Simulation summary

| compound | symmetry | system | method | result |
|---|---|---|---|---|
| Sc3FeIn | Pm-3m | constrained to the La3FeIn lattice | DFT (PBEsol) | average nearest-neighbour interatomic distance 2.805 Å; average nearest-neighbor distance at the 2-coordinate Sc site 2.590 Å |
| YInOTe2 | P4/nmm | constrained to the YInOSe2 lattice | DFT (r2SCAN) | average nearest-neighbour interatomic distance 2.534 Å; d_avg (Te site to first-shell neighbours) 2.796 Å |
| Mg2AuInS4 | I-42m | (001) biaxial strain, ε_∥ = +3%, ε_⊥ = 0 | hybrid DFT (HSE06) | average nearest-neighbour interatomic distance 2.514 Å; shortest In–X distance (X in the first shell) 2.501 Å; largest In–ligand distance in the first coordination shell 2.501 Å |
| ZnSnCl6 | R-3 | (0001) biaxial strain, ε_∥ = +3%, ε_⊥ = 0 | hybrid DFT (HSE06) | average nearest-neighbour interatomic distance 2.470 Å; shortest Sn–X distance (X in the first shell) 2.464 Å; largest Sn–ligand distance in the first coordination shell 2.464 Å |